Calculated properties

Formula & Space group & System & Functional & Remark & Result \\
\hline
polar orthorhombic HfO2 (space group 29) with cation-site Y at 6.25% and compensating O vacancies on 1.56% of the O sublattice & - & film orientation (001), biaxial strain -1%, one Hf30Y2O63 SQS, switching path: uniform, via Pbcm, oxygen through the cation planes & HSE06 on r²SCAN+rVV10 geometries & - & calculated bandgap energy (at the transition state) 4.87 eV \\
bulk InSb (F-43m) in which 1.56% of the indium sites are occupied by tin (impurity density 2.3×10²⁰ cm⁻³) & - & ordered neutral dopants, r2SCAN+rVV10 lattice parameters of the pristine host, spin-orbit coupling neglected & r2SCAN & the same calculation in HSE06 missed its lab check & calculated band gap change of the undoped host at the same electron concentration in a jellium background -0.001 eV \\
clean monoclinic HfO2(-111) surface & - & surface Hf atom (bonded to 6 O, and to Cl of the adsorbate; 1.3 Å below the adsorbate-free surface's top heavy atom; one of 2 alike) beside reacted SiH3Cl (split into SiH3 (on O) and Cl (on Hf)), adsorbed at a surface density of 0.76 × 10¹⁴ per cm² & HSE06 ΔSCF on r²SCAN+rVV10 geometries & its lab check passed, but had no case like this; its calibration, in a metal, may not carry over; other products may be lower; less sure for a transition metal in a compound & Hf 4f7/2 BE (vs. E_vac of the adsorbate-free surface, one-point calibration to experiment) 21.69 eV \\
initially bare Ag(111), after adsorbing 3.5 O per nm² & - & removal of one surface atom as AgO(g), 0.86 nm² cell & rev-vdW-DF2//r²SCAN+rVV10 & not checked against measurements; an upper bound & minimum removal energy over the sites sampled, any ligands coming from the surface 4.20 eV \\
the reaction CH3OH* → CH3* + OH* on Ru(0001) precovered with 1.3 hfac per nm² & - & 1.59 nm² cell, hfac: hexafluoroacetylacetonate & r²SCAN+rVV10//rev-vdW-DF2 & the same calculation in rev-vdW-DF2 missed its lab check on clean surfaces' barriers; the barrier may be too high, as the path starts above the reactants' lowest state; the clean surface's cell may differ in width & transition-state energy relative to that on the clean surface, both referenced to the gas phase -0.06 eV \\
initially clean amorphous Al2O3 with 5.4 O atoms per nm² each replaced by 2 F & - & surface unit cell of 1.11 nm² & r²SCAN+rVV10 & a rebuilt layer, which a real surface needn't reach; one patch of a glass that a learned potential made; the slab may be too thin & mean Bader charge of lifted surface Al bonded to 2 F from the added atoms, before modification 2.58 e; mean q_Bader(Al) after modification, lifted surface Al bonded to 2 added F atoms 2.61 e; d_avg of uncleaved aluminum–oxygen back bonds before the surface is modified (surface Al subsequently raised and coordinated by 2 added F) 1.767 angstrom; mean d(Al–O) of intact back bonds after modification (lifted surface Al bearing 2 added F) 1.790 angstrom \\
[Sr(C2H7O7P2)(H2O)7]⁺ dissolved in water & - & capped square antiprismatic, singlet, ligand bound by 2 phosphoryl O, protonated at alcohol O and phosphoryl O ×3; ligand, in any protonation state: 1-hydroxyethane-1,1-diphosphonate & B3LYP-D4/C-PCM with no outer waters & - & r(O–H) for the most positive H 0.974 angstrom; ZPVE 745.9 kJ/mol; co-ordination number of the strontium centre 9 \\
zinc-blende gallium arsenide & F-43m & (Se_{As} + N_{As}) complex, charge 0, spin 1/2, about Cs symmetry, nucleus: Ga with 4 As at 2.45 to 2.47 Å, 4.31 Å from the atom with the most spin, mean of 2 alike & HSE06 & this charge is never the stable one; the cell is far too small for this state; rough, as it's sensitive to the k-mesh; the isotropic part lacks core polarization & gallium-69 hyperfine parameter along the principal axis of weakest coupling 188 MHz; middle principal value of A(⁶⁹Ga) by magnitude 190 MHz; ⁶⁹Ga A-tensor eigenvalue of largest magnitude 199 MHz \\
monoclinic zirconia & - & (H_{i} + Y_{Zr}) complex, q = 0 & r2SCAN & - & ⟨q_Bader⟩ over 2 O atoms at 3.1 Å from the defect centre -1.37 e; Bader partial charge q on one zirconium atom lying 3.1 Å from the defect center 2.65 e; Bader partial charge q on one oxygen atom lying 3.2 Å from the defect center -1.32 e; Bader partial charge q on one oxygen atom lying 3.3 Å from the defect center -1.37 e; Bader partial charge q on one oxygen atom lying 3.5 Å from the defect center -1.36 e; Bader partial charge q on one oxygen atom lying 3.6 Å from the defect center -1.31 e \\
amorphous-phase MgSiO3 & - & reaction Si-O + HCl → Si-Cl + H-O of one molecule with one Si-O bond, one reaction site chosen for a low transition state: 1.57 Å bond, attacked Si 4-fold coordinated by O, leaving O linked to 1 Si and 1 Mg at 117° from the bond & r²SCAN+rVV10 & a learned potential made the glass; the molecule splits at another bond first; the attacked bond doesn't fully break & calculated supercell band gap at Γ in the product state 4.42 eV \\
amorphous In-Ga-O with In:Ga = 1:5 & - & Ga atom (bonded to 4 O; 3.15 Å from the defect) at interstitial H (charge +1; as a hydroxyl; nearest metals Ga at 2.4 Å, Ga at 2.5 Å, Ga at 2.6 Å, In at 2.8 Å and Ga at 2.8 Å) & r2SCAN & such values missed their lab check; a learned potential made the glass & ⁷¹Ga quadrupole coupling C_Q (eQV_zz/h) -19.4 MHz; EFG tensor asymmetry 0.81 \\
tungsten & Pm-3n & I trapped at a vacancy, energetically preferred site on the W sublattice & PBEsol on rescaled r²SCAN geometries & not checked against measurements; the small cell strains the interstitial, raising its energy & log₁₀ cv for 50% I trapping at 100 °C (cv in vacancies per host atom) -144.1; log₁₀ cv for 50% I trapping at 400 °C (cv in vacancies per host atom) -79.7; log₁₀ cv for 50% I trapping at 800 °C (cv in vacancies per host atom) -49.9 \\